Calculated properties

compound  symmetry  system  theory  remark  result  experiment
In₂Al₂AsSb₃(010) surface  P1, triclinic  4.4 Å thin film  HSE12s  -  calculated minimum direct band gap 1.998 eV  -
In7GaSe8  R3m  -  vdW-DF  -  mean atomic volume 33.1 Å³/atom  -
RuO₂(100) surface  C2/m, monoclinic  13.8 Å thin film  r²SCAN+rVV10  -  surface energy γ 1.51 J m⁻²  -
CaScAuTe₃(010) surface  P2₁/m, monoclinic  10.3 Å thin film  HISS  -  electron affinity 4.02 eV  -
MoReS2Te2  Imm2  neutral S-on-Re antisite, 24-atom cell  DFT (r2SCAN)  -  density of states within about 0.4 eV of the Fermi energy 0.363 states/eV per atom  -
Ba₂Sr₃InGa₅  P6̄m2, hexagonal  -  hybrid DFT (HSE06)  -  density of states within about 0.4 eV of the Fermi energy 0.486 states/eV per atom  -
La2W2O9  P-1  -  SCAN+rVV10  doubtful: it includes the strain energy of another functional's geometry  formation energy -3.09 eV/atom  formation enthalpy -3707 kJ/mol
K2Li2SSe  P4mm  As substituting for S, 1 in 4  rMS-RPBEl  -  net magnetic moment of the simulation cell (spin only) 1 Bohr magnetons; maximum spin magnetic moment on a single atom 0.315 Bohr magnetons  -
SrCa₂Pd₂  P4/mbm, tetragonal  -  DFT (r2SCAN)  -  a 7.967 Å; lattice constant c 4.220 Å  -
TaCoCuAl  F4̄3m, cubic  Rh_Co center, 1 of 8 replaced  hybrid DFT (HSE06)  -  substitution energy -1.65 eV  -
Pt4Au5  I4/mmm  (110) surface, 12.1 Å film  EAM (force field)  -  surface energy γ 1.25 J m⁻²  -
Ca₄H₂F₂BrCl₃  Fmm2, orthorhombic  -  SevenNet-0+D3(BJ) (machine-learned potential)  -  modulus of rigidity (Hill average) 27.24 GPa; VRH-averaged elastic modulus E 70.17 GPa; highest Gamma-point phonon wavenumber of the calculated cell 1106 cm^-1; ΔE_mix vs. P4̄m2 Ca₂HFBr₂ and P4̄m2 Ca₂HFCl₂ 6.872 meV atom⁻¹; Hill-averaged Poisson ratio 0.288  -
V2Pd2C  R-3m  -  DFT-PBEsol  -  density of states within about 0.4 eV of the Fermi energy 0.874 states/eV per atom  -
MgY₂Te₄  C2/m, monoclinic  -  MACE-MPA-0 (machine-learned potential)  -  mean atomic volume 32.8 Å³/atom  -
TiMoNi₄Si₉  Cm, monoclinic  Cu_Ni center (site 4 of 4), 1 of 12 replaced  DFT-PBEsol  -  substitution energy 1.78 eV  -
La₂Rh₃Al  R3̄m, rhombohedral  neutral La_Al center, 24-atom supercell, elemental reference states  hybrid DFT (HSE06)  doubtful: it includes the strain energy of another functional's geometry  ΔE_f 2.74 eV  -